Computed values

## amorphous InGaZnO4, O atom (bonded to 2 In and 1 Ga; 3.30 Å from the defect) at an O vacancy (charge 0; the missing O was bonded to 3 In and 1 Ga; nearest metals In at 1.7 Å, In at 2.2 Å, Ga at 2.2 Å, In at 2.3 Å and Ga at 3.5 Å)
LAK on r²SCAN geometries results
remark: such values missed their lab check; a learned potential made the glass; it may ionize in a larger cell
electric quadrupole coupling constant C_Q of the O-17 nucleus: 4.35 MHz

## amorphous Ga-Zn oxide (Ga:Zn = 2:1), O atom (bonded to 3 Ga; 2.84 Å from the defect) at an O vacancy holding two H (charge +2; as one H on metal and a hydroxyl; the missing O was bonded to 3 Ga; nearest metals Ga at 1.6 Å, Ga at 2.0 Å, Ga at 2.7 Å, Ga at 3.4 Å and Ga at 3.4 Å)
LAK on r²SCAN geometries results
remark: such values missed their lab check; a learned potential made the glass; includes a lasting rearrangement of the glass; the sign means little, as η is near 1
electric quadrupole coupling constant C_Q of the O-17 nucleus: 4.31 MHz